Calculated properties

a shorted capacitor of wurtzite AlN (0001) between Rh(110) electrodes (8 cation planes thick, fcc Rh strained to fit the film, abrupt single-domain model) was studied in spin-polarized r2SCAN+rVV10 on geometries relaxed without spin (remark: the same calculation in r2SCAN+rVV10 missed its lab check; includes any change in the interface's bonding), where its n-type SBH difference between polarization states (away from minus toward the electrode) equals 1.07 eV.